Computed values

[r2SCAN on r2SCAN+rVV10 geometries] pristine Ru(0001), surface Ru atom (bonded to 9 Ru, and to Mo of the adsorbate; 0.1 Å below the adsorbate-free surface's top heavy atom) beside intact adsorbed MoO2Cl2, at a coverage of 0.99/nm² (remark: partly dissociated, with a bond stretched by over 18%; at best metastable, as a reacted form is lower): Q_Bader of Ru (ground state) = -0.03 e, Bader charge on core-ionised Ru, counting the hole's positive charge = -0.33 e